First-principles data

## Si₀.₅Ge₀.₅(100) (2×1), H-capped on every dimer atom, with 3.3 nm⁻² of the H exchanged for Cl, recoil ejection of SiCl from the surface, 1.22 nm² cell, 0 K, one simulation of a 8.046 eV kick along the outward normal to the whole SiCl unit, which is anchored by 3 Si-Ge bonds and whose Si sits 1.93 Å below the top atom
r²SCAN molecular dynamics results
vertical displacement of SiCl at 10.31 fs: 0.50 angstrom
vertical displacement of SiCl at 23.69 fs: 1.08 angstrom
vertical displacement of SiCl at 36.5 fs: 1.52 angstrom
vertical displacement of SiCl at 54.1 fs: 2.03 angstrom
vertical displacement of SiCl at 73.9 fs: 2.52 angstrom
vertical displacement of SiCl at 98.1 fs: 3.02 angstrom